The reaction [C2H4S2]H* + Hf(NMe2)4 → [C2H4S2]Hf(NMe2)3* + HNMe2 (Hf(NMe2)4 = tetrakis(dimethylamido)hafnium) at a full inhibitor layer of 1,2-ethanedithiol (bound by ethanedithiol + OH* → C2H5S2* + H2O; 3.3 per nm²) on amorphous HfO2 with 6.7 OH per 100 Å² of surface (cell footprint 1.19 nm², gas pressure set to 10 Pa) was studied in transition-state theory on rev-vdW-DF2//r2SCAN+rVV10 (remark: not checked against measurements; one patch of a glass that a learned potential made; with estimated vibrations), where its log10(r_net / s⁻¹) per site at 150 °C, competing reactions neglected equals 1.5, its log10(r_net / s⁻¹) per site at 250 °C, competing reactions neglected equals 0.5 and its log10(r_net / s⁻¹) per site at 350 °C, competing reactions neglected equals -0.1.